| Crystal | Symmetry | Case | Theory | Volume [Å³ per atom] |
|---|---|---|---|---|
| Pb₆S₅Se | Amm2 | pressurized to 1 GPa | PET-MAD-S 1.6 (machine-learned potential) | 26.6 |